Computed values

formula; space group; case; observed; method; calculated band gap [eV]
YPd; Cmcm; on the lattice of YCu; -; optB88-vdW; 0.00
Ba3Cu6SiGe2; C2/m; -; -; HSE06; 0.00
HfS2; Pnma; -; HfS2 (P-3m1): band gap 1.9 eV; B3LYP; 1.78
orthorhombic PtNO2F6; Cmmm, #65; P = 6 GPa; -; LDA; 0.00